Computed values

crystal & symmetry & theory & calculated band gap [eV] \\
\hline
FRb$_{3}$S & No. 127 & HSE06 & 3.24 \\
Al$_{2}$La$_{3}$O$_{9}$Sc & No. 164 & HSE06 & 4.59 \\
AlAuPdTi & No. 216 & HSE06 & 0.00 \\
Bi$_{2}$Pb$_{2}$Te$_{5}$ & No. 164 & HSE06 & 0.00 \\